Computed values

At the ωB97M-V//ωB97X-D3(BJ) level, gaseous Al(O2CH)2 (name: bis(formato)aluminium) shows an aluminum 3s content of the orbital containing the added electron in the rearranged negative ion of 58 %, an aluminum 3p content of the orbital containing the added electron in the rearranged negative ion of 23 %, an oxygen 2p content of the orbital containing the added electron in the rearranged negative ion of 11 %, a share of the molecular orbital holding the rearranged anion's excess electron that falls outside the free atoms' occupied shells of 4 % and a root-mean-square radius of the orbital occupied by the excess electron in the rearranged anion of 1.9 Å.